With RPBE, we obtain for C at the Σ5 (310)[001] symmetric tilt grain boundary in bcc Mo (one solute atom per 0.78 nm²) (remark: the same calculation in r2SCAN missed its lab check) a ΔE_seg for the lowest-energy segregation site, bulk Mo interstitial reference (negative = attractive) of -2.08 eV.